| crystal | symmetry | case | theory | remark | result |
|---|---|---|---|---|---|
| CoCrNi2 | #123 | - | DFT-PBEsol | doubtful; without LO-TO splitting | highest phonon wavenumber at q = 0 (without LO–TO splitting) 284 cm⁻¹ |
| B2 AlRu | #221 | +1% isotropic strain within the (110) plane | r2SCAN-L | - | density of electronic states g(E) within roughly 0.2 eV on either side of the Fermi level 0.827 states/eV per atom; mean Fermi velocity ⟨v_F⟩ 5.345 10⁵ m/s; strain energy E_s 3.079 meV per atom; mean biaxial stress (tension positive) 3.830 GPa |
| HfPd2Si4V | #123 | - | DFT-HSE06 | - | volume 14 Å³ per atom |
| SbInO3 | R3c | - | DFT (LDA) | - | average ε_∞ 4.960; orientationally averaged refractive index in the long-wavelength limit 2.227; Δn (n_e − n_o) -0.102 |
| AlW | #129 | lattice parameters set to WSi values | sX-LDA | - | theoretical E_gap 0.0 eV |
| AsBa4BrClRh | #10 | - | r2SCAN+D3(BJ) | - | average electron effective mass 0.48 m_e |
| GaNbO4 | #18 | lattice parameters set to AlNbO4 values | GW (G0W0@r2SCAN) | - | theoretical E_gap 3.6 eV |
| ZrRuNiZn | F-43m | - | DFT (LDA) | - | volume 14 Å³ per atom |
| NbPd2 | Fmmm | - | DFT-PBEsol | - | volume 16 Å³ per atom |
| CrF6 | R-3 | at 4 GPa | r2SCAN+rVV10 | without LO-TO splitting | highest phonon wavenumber at q = 0 (without LO–TO splitting) 729 cm⁻¹ |
| Cs2NaAlBr6 | Fm-3m | - | DFT-PBEsol | - | Hill shear modulus 10.87 GPa; modulus of elasticity (Hill average) 27.44 GPa; elastic constant C11 36.93 GPa; elastic constant C12 10.43 GPa; elastic constant C44 9.52 GPa |
| Cu3IrMg4 | #123 | - | DFT-PBEsol | - | volume 15 Å³ per atom |